DFT results

- Cr6PSb5 (R32), on the lattice of Cr6PAs5: PBE density of states within about 0.4 eV of the Fermi level 0.717 states/eV per atom, spin polarisation near the Fermi level 8.58 %, largest spin moment on one atom 1.782 μB